[HISS] α-quartz silicon(IV) oxide (space group P3₂21, No. 154), O vacancy defect, M_tot = 0 μ_B at q = +2, M_tot = 1 μ_B at q = +1 (remark: one charge is never the lowest (negative U); this method missed its lab check): E(2+/+) - E_VBM = 4.01 eV, E_CBM - E(2+/+) = 4.96 eV
[ωB97M-V//ωB97X-D3(BJ)] gas-phase dissociation GaH2(OEt)⁺ → GaH(OEt)⁺ + H (remark: not checked against measurements): reaction energy for dissociation at 0 K = 1.08 eV
[LAK on r2SCAN geometries] a-InGaZnO (In:Ga:Zn = 1:2:1), O atom (bonded to 1 In and 2 Ga; 2.92 Å from the defect) at an O vacancy (charge 0; the missing O was bonded to 1 In, 2 Ga and 1 Zn; nearest metals Ga at 1.6 Å, In at 1.6 Å, Zn at 1.9 Å, Ga at 3.2 Å and Ga at 3.2 Å) (remark: such values missed their lab check; a learned potential made the glass; includes a lasting rearrangement of the glass): oxygen-17 quadrupolar coupling C_Q = 4.85 MHz
[a mean-field microkinetic model on r2SCAN+rVV10//rev-vdW-DF2 (worse than guessing on published processes)] thermally activated ALD of IrSi using Ir(C5H5)(CO)2/SiH₃N(CH₃)₂ cycles on IrSi(011) terminated by silicon (cell edges b < a < c), doses: 10 Pa for 2 s then 100 Pa for 10 s, with 5 s purges (remark: this model missed its lab check; growth from the precursor alone may be false; the precursor already loosens a ligand as it lands; the model has no sink for the precursor's carbon, so any that stays limits growth; self-limited growth, off the film's composition, with solid SiC favoured): net Ir GPC at 400 °C = 2.7 atoms/nm², net Si GPC at 400 °C = 4.5 atoms/nm²
[HSE06-D3(BJ)//r2SCAN+rVV10] clean Si(001)-(2×1) surface, εxx = εyy = +3.0%, reaction Si2H6(g) → Si2H5* + H* (dissociative adsorption) at the two atoms of one dimer (bare Si and bare Si), cell cross-section 2.51 nm² parallel to the surface (remark: not checked against measurements): adsorption energy before reaction (negative if bound) = -0.81 eV, reaction energy with the separated reactants as the zero of energy, to the product = -2.72 eV
[HSE06 on r2SCAN geometries] InGaZnO₄ with an amorphous structure, O atom (bonded to 1 In, 1 Ga and 2 Zn; 3.22 Å from the defect) at an O vacancy (charge 0; the missing O was bonded to 2 In and 2 Ga; nearest metals In at 1.6 Å, Ga at 2.0 Å, Ga at 2.4 Å, In at 2.6 Å and Zn at 2.9 Å) (remark: such values missed their lab check; a learned potential made the glass): oxygen-17 quadrupolar coupling C_Q = 2.42 MHz
[r2SCAN molecular dynamics] pristine Pt(111), one impact of a neutral 6.8 eV Xe atom, θi = 30° from the normal, impact parameters b1 = 2.00 Å and b2 = 1.15 Å (both top-layer Pt), Ts = 0 K (remark: one trajectory, not a mean): deepest penetration of the xenon projectile beneath the uppermost slab atom (negative if it stays above that atom) = -1.62 Å, shortest distance reached between the projectile and any platinum atom = 2.22 Å, energy of the most energetic Pt recoil in the target = 1.32 eV
[vdW-DF2] H₂O on clean TiN(100), molecularly adsorbed at 0.86 per nm² (remark: the same calculation in r2SCAN+rVV10 missed its lab check): energy of adsorption, negative when adsorption is favorable = -0.56 eV
[r²SCAN] C (space group Fd-3m), N on C's site, charge 0, C3v symmetry, atom: the defect's N, with 3 C as neighbours: single-atom spring constant k_max along the stiffest direction with all other atoms clamped = 46.3 eV/Å², on-site IFC (intermediate axis, other atoms fixed) = 44.8 eV/Å², minimum principal value of the onsite force-constant tensor Φii (all other atoms clamped) = 28.9 eV/Å²
[B2GP-PLYP-D3(BJ)//ωB97X-D3(BJ)] gas-phase dissociation Ru(allyl)2(cod) → Ru(allyl)(cod) + allyl, cod: 1,5-cyclooctadiene (remark: not checked against measurements): bond dissociation energy at 0 K = 2.86 eV
[harmonic transition-state theory on rev-vdW-DF2] reaction Mo(PhEt)2* → Mo(cyclo[C(CHCH3)CHCHCHCHCH])(PhEt)* + H* on Mo(321), PhEt: ethylbenzene (remark: this method missed its lab check on barriers; close to its periodic image, so may depend on the cell's size): log10(k_rev/s⁻¹) at 300 °C, per site at unit coverages = 2.9
[r2SCAN with HSE06 band edges] α-Si3N4 (space group P31c), In on Si's site, on the 6c site with 4 N neighbours at a mean 1.74 Å, in the growth that favours it most, with chemical potentials relative to the elements of 0 eV for In and -1.6 eV for Si (remark: not converged with the cell's size; an unsure finite-size correction; not checked against measurements): formation energy (charge -3, Fermi level at VBM) = 16.84 eV, formation energy (charge -4, Fermi level at VBM) = 23.77 eV
[DFT-LDA] wurtzite-type Al₀.₆₇Sc₀.₃₃N with lanthanum substituted on 8.33% of the cation sites, (0001) film, -2% epitaxial strain, one Al₂₈Sc₁₆La₄N₄₈ SQS supercell, single-domain state (remark: the same calculation in r2SCAN+rVV10 missed its lab check): piezoelectric modulus d33,f of a laterally clamped film along the surface normal = 9.44 pm/V
[transition-state theory on r2SCAN+rVV10] clean C54-TiSi₂(001), reaction Hf(NMe2)4 → C8H23HfN4* + H* (by C-H scission; Hf(NMe2)4 = tetrakis(dimethylamido)hafnium) at a full inhibitor layer of butanal (bound by butanal → C4H7O* + H*; 3.8 per nm²), 10 Pa gas pressure, 1.57 nm² cell (remark: not checked against measurements; a product has no bond to the surface, and might desorb; an unconfirmed saddle; assumes that the H is carried off; the inhibitors move aside, over an unknown barrier; the slab has a lower form; with estimated vibrations): log10 of the net rate per site in s⁻¹ at 150 °C, ignoring competing reactions = -8.5, log10 of the net rate per site in s⁻¹ at 250 °C, ignoring competing reactions = -8.3, log10 of the net rate per site in s⁻¹ at 350 °C, ignoring competing reactions = -8.1
[r²SCAN] Rh (elemental rhodium) (space group Fm-3m, No. 225), isolated 0.76 nm thick (100) slab, slab of 4 atomic layers, ordered H adlayer (6.9 atoms/nm²) on the top surface (remark: magnetic here, unlike the bulk, perhaps spuriously): separation of atomic planes 1 and 2 from the top after relaxation = 1.849 Å, separation of atomic planes 2 and 3 from the top after relaxation = 1.922 Å, separation of atomic planes 3 and 4 from the top after relaxation = 1.832 Å
[RPBE + Boltzmann transport] Ni₂TaAl (space group Fm-3m, No. 225) (remark: the same calculation in r2SCAN missed its lab check; the lattice has imaginary phonons at 295 K in one or more functionals; the mean free path is too short for Boltzmann transport to be reliable): phonon contribution to the electrical resistivity at 295 K = 62.0 μΩ cm, phonon contribution to the electrical resistivity at 373 K = 77.5 μΩ cm, phonon contribution to the electrical resistivity at 673 K = 131 μΩ cm
[r2SCAN+rVV10] free-standing (100) film of 4 cation layers cut from body-centred tetragonal (P42/mnm) ZnO, indexing cell: 5.5 × 5.5 × 3.3 Å, adsorbates: none (remark: this method missed its lab check): percent change in the distance between cation planes 1 and 2 with respect to the bulk (counting inward from each surface and averaging the two) = -4.8 %, percent change in the distance between cation planes 2 and 3 with respect to the bulk (counting inward from each surface and averaging the two) = -2.0 %
[ωB97M-V//ωB97X-D3(BJ)] the gas-phase dissociative ionization e⁻ + C3H6 → C2H3⁺ + CH3 + 2 e⁻, parent molecule: propene: thermodynamic threshold energy at 0 K = 12.78 eV
[harmonic transition-state theory on rev-vdW-DF2] surface reaction SiO(ads) → O(ads) + Si(ads) on Ru(10-15) (remark: this method missed its lab check on barriers; the saddle has no imaginary mode on a rigid slab): log10(kf/s⁻¹) at 200 °C = 1.5, log10(kf/s⁻¹) at 300 °C = 3.5, log10(kf/s⁻¹) at 400 °C = 4.9, log10(k_rev/s⁻¹) at 300 °C, per site at unit coverages = 1.6, log10 of the reaction probability per incident gas molecule at 300 °C = 0.0
[scalar-relativistic MP2] isolated system of one neutral argon atom and one neutral tellurium atom, b = 0 trajectory on the lowest electronic state found, as a function of relative translational energy (remark: not checked against measurements): distance of closest approach r0 at E = 1 eV = 2.575 Å, distance of closest approach r0 at E = 3 eV = 2.078 Å, distance of closest approach r0 at E = 10 eV = 1.735 Å, distance of closest approach r0 at E = 30 eV = 1.454 Å, distance of closest approach r0 at E = 100 eV = 1.142 Å, distance of closest approach r0 at E = 300 eV = 0.853 Å
[HSE06 on r2SCAN+rVV10 geometries] wurtzite GaN with Sc on 16.7% of the cation sites, with the dopants filling whole columns along c, stress-free, Ga40Sc8N48 cell, lowest unconstrained path found for polarization reversal in 48 formula units: theoretical band gap (at the transition state) = 3.27 eV
[RPBE//rev-vdW-DF2] reaction H2* + Cl* → HCl* + H* on Si-terminated ZrSi2(021) (axes c < a < b) (remark: not checked against measurements): reaction energy with each species adsorbed separately = 0.92 eV
[r2SCAN+rVV10] free-standing (111) slab of polar orthorhombic (Pca21) HfO₂ with 4 cation layers, polar axis along c, 1×2 supercell, 1 O²⁻ transferred from the negative to the positive surface per 90 Å² (remark: not checked against measurements): polar displacement at the film centre normalised to bulk, projected on the bulk polarisation direction = 99 %, magnitude of the cation off-centring relative to the anions, parallel to the surface, at the centre of the film = 0.223 Å, polar displacement of cations relative to anions at the film center, toward the positive surface = 0.178 Å
[RPBE//r2SCAN+rVV10] surface-fluorinated α-Al₂O₃(0001), 15.3 F nm⁻², ligand transfer F* + SiCl4 → Cl* + SiFCl3, which hands Cl to a top Al atom (originally bonded to 3 O and 3 F), simulation cell with a 1.37 nm² cross-section parallel to the surface (remark: not checked against measurements; a surface atom is also pulled from its site): reaction energy from the separated reactants to the adsorbed products, before desorption = 1.85 eV
[HSE06 on r2SCAN geometries] a-InGaZnO (In:Ga:Zn = 3:1:2), O atom (bonded to 1 Ga and 3 Zn at 1.95 to 2.07 Å), quenched sample no. 7, free of defects (remark: such values missed their lab check; a learned potential made the glass): oxygen-17 quadrupolar coupling C_Q = -3.23 MHz
[RPBE on rescaled rev-vdW-DF2 geometries] subsurface interstitial C under the Co/Si-terminated CoSi(100) surface, 1.3 C atoms/nm², most stable site 2.15 to 4.3 Å deep (remark: the same calculation in rev-vdW-DF2 missed its lab check on pure metals): relative energy vs. surface C = 2.05 eV
[DFT-LDA] polar orthorhombic (Pca21) ZrO2 with La on 6.25% of the cation sites and compensating vacancies on 1.56% of the O sites, (001) film at +3% biaxial strain, one quasi-random Zr30La2O63 cell, single domain, axis 1 the long one and 3 along the polarization as counted from fluorite (remark: not checked against measurements): piezoelectric modulus d33,f of a laterally clamped film along the surface normal = -8.49 pm/V
[optB88-vdW//rev-vdW-DF2] IrO(chd) adsorbed on Ir(211), chd: 1,3-cyclohexadiene (remark: the same calculation in rev-vdW-DF2 missed its lab check): formation energy relative to Ir(s), CH₄(g), H₂O(g) and H₂(g) = 4.49 eV
[scalar-relativistic MP2] isolated system of one neutral boron atom and one neutral zinc atom, lowest-energy state found, classical scattering from the repulsive branch, as a function of c.m. collision energy (remark: not checked against measurements): transport cross-section σtr at E = 100 eV = 1.91 Å², transport cross-section σtr at E = 300 eV = 1.05 Å², transport cross-section σtr at E = 1000 eV = 0.472 Å², transport cross-section σtr at E = 3000 eV = 0.189 Å²
[harmonic transition-state theory on r2SCAN+rVV10//rev-vdW-DF2] acac* → CH₃CCHC(CH₃)O* + O* on Al/Ir-terminated IrAl(110), acac: acetylacetonate (remark: the same calculation in rev-vdW-DF2 missed its lab check on barriers): log10(kf/s⁻¹) at 200 °C = 9.1, log10(kf/s⁻¹) at 300 °C = 9.8, log10(kf/s⁻¹) at 400 °C = 10.2, log10(k_rev/s⁻¹) at 300 °C, per site at unit coverages = 6.1
[PBE0-D3(BJ)//ωB97X-D3(BJ)] gas-phase dissociative ionization e⁻ + Ta(O)H(OiPr)2 → TaO(OiPr)2 + H⁺ + 2 e⁻ (remark: not checked against measurements): thermodynamic threshold energy at 0 K = 17.01 eV
[optB88-vdW//rev-vdW-DF2] cyclo[C(CH₃)CH₂CH₂CH₂CH](ads) on Al₃Sc(111), Al/Sc-terminated (remark: the same calculation in rev-vdW-DF2 missed its lab check on binding energies): adsorption free energy in the harmonic approximation at 200 °C and 10 Pa = 0.52 eV, adsorption free energy in the harmonic approximation at 300 °C and 10 Pa = 0.77 eV, adsorption free energy in the harmonic approximation at 400 °C and 10 Pa = 1.01 eV